Simulation summary

## rhombohedral perovskite KNbO₃, calcium incorporated on the potassium sublattice, 1 of 7 replaced
DFT-PBEsol results
lattice constant a: 5.631 Å
lattice constant c: 6.905 Å
mean distance from the doped site to its 12 nearest neighbours: 2.760 Å
change in volume per atom: -1.478 %

## trigonal AlGaP₂ in P3m1
DFT-r2SCAN results
lattice constant a: 3.855 Å
lattice constant c: 6.349 Å

## famatinite (Cu₃S₄Sb), tin incorporated on the antimony sublattice, 1 of 4 replaced
DFT-r2SCAN results
lattice constant a: 5.363 Å
lattice constant c: 10.74 Å
mean distance from the doped site to its 4 nearest neighbours: 2.429 Å
change in volume per atom: -0.301 %

## In3As2Sb in P1
DFT-r2SCAN results
lattice constant a: 4.421 Å
lattice constant b: 7.685 Å
lattice constant c: 11.71 Å